compound	symmetry	system	functional	remark	substitution energy [eV]
tetragonal Pt<sub>3</sub>Al	P4/mbm, No. 127	Ga<sub>Pt</sub> center (site 2 of 3), 1 in every 24 substituted	HSE	-	-1.04
Sc3MnAl3Si2	P31m	Ge substituting for Si, 1 in 6	HSE	not the ground state; doubtful	-0.07
PdAl<sub>2</sub>	Fm-3m, No. 225	W<sub>Pd</sub> center, 1 in every 16 substituted	PET-MAD-S 1.6 (machine-learned potential)	-	4.02
Pt<sub>2</sub>SSe	P-4m2, No. 115	Cl<sub>S</sub> center, 1 in every 8 substituted	GGA-PBEsol	-	1.38